We ran revTPSS on Ta2CN in I41/amd (remark: doubtful: it includes the strain energy of another functional's geometry) and found that its ΔE_f is -0.85 eV per atom.
We ran AK13 on Na2CsCl3 in P-3m1 and found that its theoretical electronic band gap is 7.63 eV.